First-principles data

Formula  Symmetry  Functional  Remark  Highest zone-center phonon frequency [cm-1]
NiIn$_2$Se$_4$  P1, triclinic  r2SCAN+rVV10  without LO-TO splitting  242
SrSc$_4$Si$_5$O$_{17}$  P2$_1$/m, monoclinic  r2SCAN meta-GGA  without LO-TO splitting  1205
Ca$_4$MnF$_{10}$  R$\bar{3}$m, rhombohedral  r2SCAN+U  without LO-TO splitting  456
KNaLaTaO$_5$  P4/nmm, tetragonal  r2SCAN meta-GGA  without LO-TO splitting  826
Rb$_{10}$SrSn$_{12}$  I$\bar{4}$3m, cubic  r2SCAN meta-GGA  without LO-TO splitting  151
Mg$_5$Pd$_{10}$Si$_{16}$  F$\bar{4}$3m, cubic  r2SCAN meta-GGA  without LO-TO splitting  489
SmZn$_3$P$_3$  P6$_3$/mmc, hexagonal  r2SCAN meta-GGA  has imaginary modes; without LO-TO splitting  350
HgNO$_2$  P2$_1$/c, monoclinic  r2SCAN+rVV10  without LO-TO splitting  1409
Sr3Mn2TiO9  P-3m1  r2SCAN+U  without LO-TO splitting  815
Zr2Pd2GaSb  I-42d  r2SCAN meta-GGA  without LO-TO splitting  226
BaGeSe$_3$  Cmce, orthorhombic  r2SCAN+rVV10  without LO-TO splitting  314
ordered W$_{0.75}$Mo$_{0.25}$Se$_2$  P$\bar{6}$m2, hexagonal  r2SCAN+rVV10  without LO-TO splitting  355